Simulation summary

We ran r2SCAN on the 8 O atoms (those within 4 Å of the defect) at interstitial H (charge -1; as H on metal; nearest metals In at 1.7 Å, Zn at 3.2 Å, Ga at 3.4 Å, Ga at 3.7 Å and Zn at 3.8 Å) in low-density a-InGaZnO4 (ρ = 4.75 g/cm³) (remark: not checked against measurements; a learned potential made the glass; usually not the lowest form at this charge; without the cell's charged background, about 0.2 eV higher per unit of positive charge) and found that its mean initial-state chemical shift in O 1s binding energy with respect to the same sites in the defect-free host is -0.22 eV.